Computed values

DFT (r2SCAN) gives TaBeGe (P63/mmc, #194) a calculated density of 10.82 g/cm^3, an energy above the convex hull of competing phases of 261 meV atom⁻¹, an E_coh per atom of 5.27 eV/atom and a N(EF) of 0.35 per eV per atom.

DFT (r2SCAN) predicts that SrHgSn (P63mc) has a calculated density of 7.69 g/cm^3, an E_coh per atom of 2.48 eV/atom and a N(EF) of 0.08 per eV per atom.

DFT (r2SCAN) predicts that MnSb2 (I4/mcm, #140) has a calculated density of 7.42 g/cm^3, an E_coh per atom of 2.77 eV/atom and a N(EF) of 0.421 per eV per atom.

DFT (PBE) predicts that Y3As2 (P4/mbm) has a calculated density of 5.72 g/cm^3, an E_coh per atom of 4.92 eV/atom and a N(EF) of 1.03 per eV per atom.

r²SCAN+U+rVV10 gives K2MnCl4 (Fd-3m, #227) a calculated density of 2.18 g/cm^3 and an energy above the convex hull of competing phases of 78 meV atom⁻¹.

DFT (r2SCAN) gives Cs2AsF5 (I4mm, #107) a calculated density of 3.99 g/cm^3, an energy above the convex hull of competing phases of 17 meV atom⁻¹ and an E_coh per atom of 3.75 eV/atom.

DFT (PBE) predicts that CsCr3Se3S2 (P21/m, #11) has a calculated density of 4.96 g/cm^3, an energy above the convex hull of competing phases of -5 meV atom⁻¹ and an E_coh per atom of 3.76 eV/atom.

r²SCAN+rVV10 gives KCdP (P4/nmm) a calculated density of 3.99 g/cm^3 and an E_coh per atom of 2.41 eV/atom.

r²SCAN+rVV10 predicts that K4Li2Hg2S5 (Fmm2, #42) has a calculated density of 3.54 g/cm^3 and an E_coh per atom of 2.88 eV/atom.

DFT (r2SCAN) gives BaAgSb2 (P4/nmm, #129) a calculated density of 6.51 g/cm^3, an energy above the convex hull of competing phases of 88 meV atom⁻¹, an E_coh per atom of 3.12 eV/atom and a N(EF) of 0.77 per eV per atom.

DFT (r2SCAN) gives RhIrAl2 (Fm-3m, #225) a calculated density of 10.88 g/cm^3, an energy above the convex hull of competing phases of -3 meV atom⁻¹, an E_coh per atom of 6.04 eV/atom and a N(EF) of 0.29 per eV per atom.

r²SCAN+rVV10 predicts that Ba2Mg2TiN4 (P42/mcm, #132) has a calculated density of 4.70 g/cm^3, an energy above the convex hull of competing phases of 178 meV atom⁻¹ and an E_coh per atom of 4.62 eV/atom.